Computed values

Compound	Theory	Remark	298 K reaction enthalpy [kJ/mol]
the gas-phase protolysis Pt(MeCp)(CH3)2I + HI → Pt(MeCp)(CH3)I2 + CH4	r²SCAN-D4//ωB97X-D3(BJ)	the same calculation in ωB97M-V missed its lab check on transition metals' reaction enthalpies	-102.2